Calculated properties

Cs2BiCuCl6 (R-3m); HSE06 hybrid DFT; calculated lowest direct bandgap 2.87 eV